{"compound": "tetragonal YSc2GaN4", "space_group": "I4/mmm, no. 139", "system": "on the lattice of YSc2InN4", "method": "HSE06 hybrid DFT", "calculated direct band gap [eV]": 1.646}
{"compound": "rhombohedral ordered Sn0.5Ge0.5", "space_group": "R-3m, no. 166", "method": "GGA-PBE", "mean atomic volume [Å³ per atom]": 30}
{"compound": "TaTi3Si4", "space_group": "Pmmm", "system": "+1% biaxial strain in the (100) plane", "method": "GGA-PBEsol", "mean atomic volume [Å³ per atom]": 15}
{"compound": "orthorhombic ordered Hf0.5Zr0.25Ti0.25O2", "space_group": "C222, no. 21", "method": "PBE0", "calculated electronic band gap [eV]": 5.3}
{"compound": "monoclinic Si2GeC", "space_group": "Cm, no. 8", "system": "at 4 GPa", "method": "PET-OMat-S (machine-learned potential)", "mean atomic volume [Å³ per atom]": 15}
{"compound": "orthorhombic FePtPdNi", "space_group": "Pmmm, no. 47", "system": "-1% uniaxial strain along [010]", "method": "DFT-LDA", "calculated electronic band gap [eV]": 0.0}
{"compound": "tetragonal ordered SrZr0.5Ti0.5O3", "space_group": "I4/m, no. 87", "system": "at 4 GPa", "method": "r2SCANh", "calculated electronic band gap [eV]": 4.0}
{"compound": "W4S7Se", "space_group": "P3m1", "system": "+1.8% shear strain between [1-100] and [0001]", "method": "GFN1-xTB (tight binding)", "calculated electronic band gap [eV]": 1.2}